First-principles data

According to DFT (LDA), GaAl$_{5}$N$_{6}$(10-10) (P31m) (4.7 Å film) (remark: doubtful: it includes the strain energy of another functional's geometry) has a surface energy of 2.64 J/m².